Calculated properties

Task: estimate the r2SCAN result for tetragonal Ru2Ir3Be (P4/mmm).
Answer: E_form -0.20 eV atom⁻¹

Q: What does r2SCAN+rVV10 give for the (10-1) surface of CuC2H6SeCl (P21/c)?
A: The surface energy per unit area is 0.23 J/m^2.

Task: estimate the r2SCAN+U result for Ca2AgNi2V3O12 (P21/c).
Answer: mass density 4.33 g cm⁻³ and formation energy with respect to competing phases 36 meV atom⁻¹

Q: What does r2SCAN+rVV10 give for the (111) surface of ScSbTe (P4/nmm)?
A: The surface energy per unit area is 0.58 J/m^2.

Q: What does r2SCAN+rVV10 give for BeSeO4 (P3121)?
A: The atomic volume is 11.3 Å^3/atom.

Task: estimate the r2SCANh result for orthorhombic NaAu3Ga2Al2S8 (Pbam).
Answer: theoretical band gap 2.91 eV

Q: What does r2SCAN give for ScCu2Al (Fm-3m)?
A: The magnetic moment per atom is 0.00 μB/atom.

Q: What does r2SCAN give for a (11-23)-oriented surface of 24R-SiC (remark: may be polar)?
A: The surface energy per unit area is 3.39 J/m^2.
In experiments on SiC (hexagonal, P63mc), the mean surface energy is 3 J/m².